Formula	Space group	System	Theory	Remark	Result
Na4SnO4	I-4	-	r2SCAN+rVV10	-	ΔHf -1.61 eV per atom
orthorhombic Mn2RhCl6	Pnnm	-	r2SCAN+rVV10	-	maximum atomic magnetic moment μ_max 4.34 Bohr magnetons; spontaneous magnetization 0.00 T; ferromagnetic stabilization energy relative to the lowest competing magnetic order -9 meV per magnetic atom
NbI2Cl2	Immm	-	r2SCAN+rVV10	-	theoretical density 4.60 g/cm³; energy relative to competing phases -21 meV/atom; cohesive energy of the solid 3.58 eV per atom
rhombohedral Li4YNiSi2	R-3m	-	PBE	-	atomic volume 16.2 Å³ per atom
sulvanite-type Cu3TaS4	P-43m	-	DD-r2SCANH with spin-orbit coupling	-	difference between the lowest direct and fundamental band gaps (E_dir − Eg) in DD-r2SCANH 0.53 eV
orthorhombic KB5C	Pmc2_1	-	PBE	-	theoretical density 2.47 g/cm³; cohesive energy of the solid 5.83 eV per atom
cubic Cr5VS8	F-43m	transition: Curie	r2SCAN linear response, mean field	-	mean-field Curie temperature from linear-response theory 759 K
Sr3CaV4O12	I4/mmm	-	r2SCAN	the magnetic order is undecided	maximum atomic magnetic moment μ_max 0.68 Bohr magnetons; spontaneous magnetization 0.00 T; Fermi-level spin polarization magnitude 0.0 %; ferromagnetic stabilization energy relative to the lowest competing magnetic order 0.0 meV per magnetic atom